Calculated properties

## ordered Mg0.6Hg0.4Se (C2)
r2SCAN meta-GGA results
total magnetic moment per atom: 0.00 μB per atom

## Bi2TeS2 (R3m)
r2SCAN meta-GGA results
ion-clamped dielectric constant: 14.99

## CuAl3Sb2Se2 (P-4m2), (001) surface
r2SCAN meta-GGA results
remark: may be polar
specific surface energy: 0.88 J m⁻²

## BaLaSmCuO5 (Cmmm)
r2SCAN+rVV10 results
mass per unit volume: 7.25 g/cc
ΔE vs. competing phases: 3 meV per atom

## Y7ScO12 (C2/c)
r2SCAN0, of the electrons alone, at long wavelengths results
birefringence Δn: 0.002
refractive index: 1.861

## RbLuZnSe3 (Cmcm)
r2SCANh results
theoretical band gap E_g: 3.23 eV

## cubic double perovskite Ba2YIrO6
time-dependent r2SCAN results
main EELS peak energy (TDDFT): 26.5 eV

## AuSb (P63/mmc), (10-11) slab
r2SCAN meta-GGA results
specific surface energy: 0.43 J m⁻²